Calculated properties

polar orthorhombic HfO2 (Pca2_1, no. 29), oxygen divacancy, charge -1, spin 1/2, on the O site with 4 Hf at a mean 2.18 Å and the O site with 4 Hf at a mean 2.18 Å, about C1 symmetry, nucleus: Hf with 6 O at 2.06 to 2.22 Å, 3.4 Å from the atom with the most spin / PBEsol on HSE06 geometries (remark: hardly checked against measurements for such a metal; this charge is never the stable one; the electron may be partly the host's own; the orbital term is left out, and may be large; the isotropic part lacks core polarization) / isotropic ¹⁷⁷Hf hyperfine coupling a -7.48 MHz / axial ¹⁷⁷Hf hyperfine coupling b (A∥ = a + 2b) 1.40 MHz